formula & symmetry & functional & calculated widest gap near the Fermi level [eV] & calculated gap between filled and empty levels [eV] \\
\hline
VSe & Cmcm & mBJ & 1.273 & 1.273 \\